Simulation summary

According to r²SCAN+U+rVV10, CdMnGeCl6 (P42nm) has an average volume per atom of 24 Å³ per atom.
According to r²SCAN, DyMoC2 (Pnma) has an average volume per atom of 13 Å³ per atom.